one-shot HSE06 on r2SCAN+rVV10 orbitals and geometries predicts that an isolated slab with 6 metal-atom layers built from bulk antipolar Pbca HfO2 in the (100) orientation (Miller indices referred to a 10.0 × 5.2 × 5.0 Å cell, 2 HCl adsorbed per 26 Å² surface cell on each side) (remark: not checked against measurements) has a γ_surf (mean of both faces, relative to the crystal and free HCl at 0 K) of -0.10 J/m^2, a formation energy relative to monoclinic P21/c bulk and gas-phase HCl at 0 K of 29.9 meV per cation, an energy of the parent bulk crystal relative to the bulk monoclinic (P21/c) phase of 56.9 meV per cation and a ΔE per adsorbed HCl with respect to the clean film (negative when adsorption is favored) of -1.688 eV.

one-shot HSE06 on r2SCAN+rVV10 orbitals and geometries gives a slab model of the orthorhombic Pbcn ZrO2 (111) surface (free-standing, 5 cation layers) (indices based on a 5.0 × 5.6 × 5.2 Å unit cell, bare surfaces) (remark: not checked against measurements; the Pbcn crystal isn't quite a minimum; it may have no barrier to the lower form; only metastable) a γ_surf (mean of both faces) of 1.22 J/m^2 and an energy above the bulk monoclinic (P21/c) polymorph of 475.5 meV per cation.

HSE06 on r2SCAN+rVV10 geometries predicts that a vacuum-separated Hf0.5Zr0.5O2 (-111) slab containing 2 cation layers and constructed from the monoclinic structure (space group P21/c) (alternating Hf/Zr layers, coverage of 4 H2O per 44 Å² surface cell on each side) (remark: the same calculation in r2SCAN+rVV10 missed its lab check) has a γ_surf (mean of both faces, relative to the crystal and free H2O at 0 K) of -0.30 J/m^2 and a ΔE per adsorbed H2O with respect to the clean film (negative when adsorption is favored) of -0.930 eV.

r2SCAN on r2SCAN+rVV10 geometries gives a free-standing (100) film of 5 cation layers cut from α-PbO2-type (Pbcn) GeO2 (indexed on a 4.3 × 5.3 × 4.8 Å cell, bare) (remark: not checked against measurements) a γ_surf (mean of both faces) of 1.81 J/m^2, an energy with the rutile-structured bulk (P42/mnm) taken as zero of 684.4 meV per cation, a bulk energy of the corresponding polymorph with respect to rutile (P42/mnm) of 108.8 meV per cation and a magnitude of the vacuum-level offset between the two faces of 0.01 eV.

one-shot HSE06 on r2SCAN+rVV10 orbitals and geometries gives a free-standing TiO2(001) thin film (rutile, P42/mnm, 12 cation layers) (without adsorbed species) (remark: not checked against measurements) a γ_surf (mean of both faces) of 1.33 J/m^2.

HSE06 on r2SCAN+rVV10 geometries gives a (100) slab in vacuum with 5 cation layers cleaved from bulk rock-salt AlN (space group Fm-3m) (without adsorbed species) (remark: not checked against measurements) a γ_surf (mean of both faces) of 1.49 J/m^2, a relative energy (bulk P63mc wurtzite taken as zero) of 615.1 meV per cation, an energy of the crystal that it was cut from relative to the bulk wurtzite (P63mc) phase of 313.3 meV per cation and a magnitude of the vacuum-level offset between the two faces of 0.00 eV.

r2SCAN+rVV10 predicts that a free-standing (100) film of 6 cation layers cut from body-centred tetragonal (P42/mnm) GaN (2×1 slab supercell, top and bottom each binding 2 H2O per 35 Å² cell, (hkl) in the 5.5 × 5.5 × 3.2 Å setting) (remark: this method missed its lab check) has a γ_surf (mean of both faces, relative to the crystal and free H2O at 0 K) of -0.43 J/m^2 and a ΔE per adsorbed H2O with respect to the clean film (negative when adsorption is favored) of -2.086 eV.

r2SCAN+rVV10 on rescaled PBEsol geometries predicts that the (9 -1 1)-oriented surface of cubic lead (Pb) in Fm-3m, no. 225 (non-reconstructed, misoriented from the (100) plane) (remark: not checked against measurements) has a γ_surf of 0.52 J/m^2.

r2SCAN+rVV10 on rescaled PBEsol geometries gives the (411) face of cubic molybdenum (Mo) in Im-3m, no. 229 (non-reconstructed, misoriented from the (211) plane) (remark: not checked against measurements) a γ_surf of 3.69 J/m^2. Measurements on Mo (Im-3m) find a mean surface energy of 1.96 J/m² (solid-vapor, at the melting point).

LDA on r2SCAN+rVV10 geometries gives a free-standing fluorite-type CeO2 (Fm-3m) nanosheet with (110) faces and 4 cation layers (without adsorbed species) (remark: not checked against measurements) a γ_surf (mean of both faces) of 1.31 J/m^2, an energy relative to the bulk cubic (fluorite, Fm-3m) phase of 849.2 meV per cation and a magnitude of the vacuum-level offset between the two faces of 0.00 eV.

PBEsol on r2SCAN+rVV10 geometries predicts that a free-standing (01-11) film of 6 cation layers cut from hexagonal (P-3m1) La2O3 (2×1 slab supercell, top and bottom each binding 3 HCl per 55 Å² cell, (hkl) in the 3.9 × 3.9 × 6.1 Å setting) (remark: not checked against measurements) has a γ_surf (mean of both faces, relative to the crystal and free HCl at 0 K) of -0.80 J/m^2, an energy relative to the bulk hexagonal (P-3m1) phase and free HCl at 0 K of -228.8 meV per cation and a ΔE per adsorbed HCl with respect to the clean film (negative when adsorption is favored) of -1.735 eV.

r2SCAN+rVV10//rev-vdW-DF2 gives the (210) face of cubic AlMo3 in Pm-3n, no. 223 (outer planes as cut: Al/Mo/AlMo4/Mo at depths of 0.0/0.6/1.1/1.7 Å) (remark: not checked against measurements) a γ_surf (at mid-range chemical potentials) of 3.17 J/m^2.

r2SCAN+rVV10//rev-vdW-DF2 predicts that the (010) face of orthorhombic zirconium disilicide (ZrSi2) in Cmcm, no. 63 (outer planes as cut: Si2/Zr/Si/Si at depths of 0.0/2.1/2.9/4.5 Å, axes: 3.7 × 14.8 × 3.7 Å) (remark: not checked against measurements) has a γ_surf (at mid-range chemical potentials) of 2.30 J/m^2.

r2SCAN+rVV10//rev-vdW-DF2 predicts that the (011) surface of TiSi in Pnma (outer planes as cut: Si2/Si2/Ti2/Ti2 at depths of 0.0/0.6/1.4/2.1 Å, axes: 6.5 × 3.6 × 5.0 Å) (remark: not checked against measurements) has a γ_surf (at mid-range chemical potentials) of 2.43 J/m^2.

RPBE//rev-vdW-DF2 gives the (001) surface of IrSi in Pnma (outer planes as cut: Ir/Si/Si/Ir at depths of 0.0/0.9/1.7/2.6 Å, axes: 5.6 × 3.3 × 6.3 Å) (remark: not checked against measurements) a γ_surf of 2.47 J/m^2.